Calculated properties

formula  space group  case  functional  result
TmAgTe2  P-421m  -  r²SCAN+SOC  net moment 0.44 μB per atom
hexagonal cadmium gold phosphide CdAuP  P63/mmc, No. 194  keeping the CaAuP lattice  LDA  density of states within about 0.2 eV of the Fermi level 0.388 states/eV per atom
triclinic indium bismuth oxide In7BiO12  P1, No. 1  keeping the BiSb7O12 lattice  optPBE-vdW  calculated band gap 0.70 eV
monoclinic C4H7BrINTe2  Cc, No. 9  uniaxial [001] strain of -1%  PET-OMat-S (machine-learned potential)  energy relative to the unstrained cell 0.017 meV/atom; uniaxial stress, positive in tension -0.059 GPa
trigonal In3Al2BP6  P3m1, No. 156  at p = 4.5 GPa  GGA-PBEsol  volume 20.3 Å³ per atom
monoclinic C4H6As10  P21/c, No. 14  -  r²SCAN+D3(BJ)  volume 17.4 Å³ per atom
tetragonal strontium copper oxide SrCu2O2  I41/amd, No. 141  -  GGA-PBEsol  volume 14.4 Å³ per atom
Zr2Rh2GaAl  P-6m2  -  r²SCAN  energy of formation -0.82 eV per atom